DFT results

Task: estimate the PBEsol result for a neutral Nb antisite on the Ta site in TaNbRu5Co intermetallic (P4/mmm) (32-atom supercell, referenced to the pure elements).
Answer: E_f 0.23 eV

Q: What does PET-OMat-S (machine-learned potential) give for the neutral As vacancy in CsH6AsC2Se2 (C2/c) (48-atom supercell, referenced to the pure elements)?
A: The E_f is 1.28 eV.

Task: estimate the PBEsol result for the neutral Au vacancy in Mg4Pt2PdAu intermetallic (R-3m) (32-atom supercell, referenced to the pure elements).
Answer: E_f 0.98 eV

Q: What does r²SCAN give for the neutral Ni vacancy (11-fold site) in titanium nickel silicide TiNi5Si (P4/mmm) (28-atom supercell, referenced to the pure elements)?
A: The E_f is 1.81 eV.

Q: What does PET-OMat-S (machine-learned potential) give for the neutral Se vacancy in PtSSe (P-3m1) (24-atom supercell, referenced to the pure elements) (remark: doubtful: it includes the strain energy of another functional's geometry)?
A: The E_f is 1.58 eV.

Q: What does PBEsol give for a neutral Mg antisite on the Pt site in MgPtAl5 intermetallic (P4/mmm) (28-atom supercell, referenced to the pure elements)?
A: The E_f is 4.30 eV.

Task: estimate the rVV10+SOC result for the neutral Hf vacancy in HfPd5Zn intermetallic (P4/mmm) (28-atom supercell, referenced to the pure elements) (remark: doubtful: it includes the strain energy of another functional's geometry).
Answer: E_f 4.86 eV

Task: estimate the PBEsol result for a neutral Cu antisite on the Ti site in Ti2Cu3Al3 intermetallic (Pmmm) (32-atom supercell, referenced to the pure elements).
Answer: E_f 0.96 eV

Q: What does MS0 give for neutral interstitial H in In8N5P3 (Pm) (32-atom supercell, referenced to the pure elements) (remark: doubtful: it includes the strain energy of another functional's geometry)?
A: The E_f is 0.28 eV.

Q: What does r2SCAN-L give for the neutral Rh vacancy in Ti2Ru3RhAl2 intermetallic (Pmm2) (32-atom supercell, referenced to the pure elements) (remark: doubtful: it includes the strain energy of another functional's geometry)?
A: The E_f is 2.67 eV.

Q: What does r²SCAN give for neutral interstitial H in Cd4Hg2Se5Te (P3m1) (48-atom supercell, referenced to the pure elements)?
A: The E_f is 1.41 eV.

Q: What does PBEsol give for the neutral In vacancy (next to 1 As and 3 Sb) in In4NAs2Sb (R3m) (32-atom supercell, referenced to the pure elements)?
A: The E_f is 0.87 eV.

Q: What does SG4 give for a neutral Hg vacancy (next to 1 S and 3 Te) in Hg2Zn4STe5 (Cm) (36-atom cell, from the pure elements) (remark: doubtful: it includes the strain energy of another functional's geometry)?
A: The E_f is 1.74 eV.

Q: What does PET-OMat-S (machine-learned potential) give for a neutral Ir antisite on the Pt site in Mo6IrPt intermetallic (Pm-3) (32-atom supercell, referenced to the pure elements)?
A: The E_f is 0.03 eV.

Task: estimate the r²SCAN result for neutral interstitial O in Ta2Nb intermetallic (I4/mmm) (27-atom cell, Nb-rich growth conditions).
Answer: E_f -4.18 eV

Task: estimate the PBEsol result for a neutral Sb antisite on the B site in GaBPSb (P3m1) (36-atom supercell, referenced to the pure elements).
Answer: E_f 2.57 eV

Q: What does HSE06 give for neutral interstitial Li in barium tin telluride Ba2SnTe3 (P-3m1) (24-atom supercell, referenced to the pure elements) (remark: doubtful: it includes the strain energy of another functional's geometry)?
A: The E_f is -0.01 eV.

Task: estimate the r2SCAN+rVV10 result for the neutral Pt vacancy (next to 2 Ni and 7 Y) in Y3Pt2Ni intermetallic (P21/m) (24-atom supercell, referenced to the pure elements).
Answer: E_f 3.14 eV

Q: What does HSE06 give for the neutral Ga vacancy in magnesium indium gallium oxide Mg2In3GaO8 (R-3m) (56-atom supercell, referenced to the pure elements) (remark: doubtful: it includes the strain energy of another functional's geometry)?
A: The E_f is 10.29 eV.

Q: What does r2SCAN+rVV10 give for the neutral Ca self-interstitial in calcium cobalt oxide Ca5CoO6 (C2/m) (36-atom supercell, referenced to the pure elements) (remark: doubtful: it includes the strain energy of another functional's geometry)?
A: The E_f is 0.94 eV.

Q: What does HSE06 give for the neutral Ca vacancy in calcium magnesium phosphide CaMgP (I4/mmm) (30-atom supercell, referenced to the pure elements) (remark: doubtful: it includes the strain energy of another functional's geometry)?
A: The E_f is 2.73 eV.

Q: What does LAK give for the neutral Te vacancy (site 5 of 8) in Sn2BiSb3Te8 (Cm) (42-atom supercell, referenced to the pure elements) (remark: doubtful: it includes the strain energy of another functional's geometry)?
A: The E_f is 1.06 eV.

Q: What does r²SCAN give for a neutral Sb vacancy in Ba5SbP2 (Fmmm) (32-atom cell, from the pure elements)?
A: The E_f is 3.89 eV.

Q: What does r2SCAN+rVV10 give for the neutral F self-interstitial in indium manganese vanadium fluoride InMnVF6 (P312) (27-atom supercell, referenced to the pure elements) (remark: doubtful: it includes the strain energy of another functional's geometry)?
A: The E_f is -3.30 eV.